Calculated properties

## 4H-silicon carbide, Mg at the Si position complexed with interstitial H, 4H polytype, charge -1, Cs symmetry, local vibrational mode: the 2nd highest of 3, a bend or wag of H across its bond to C
r2SCAN results
mode kinetic energy fraction on the defect H: 0.85
fraction of the mode's kinetic energy on a C atom 1.09 Å from the defect's H atom: 0.11
fraction of the mode's kinetic energy on a Mg atom 1.73 Å from the defect's H atom: 0.03
angle of the mode eigenvector to the crystallographic c axis at the defect's hydrogen atom: 66 degrees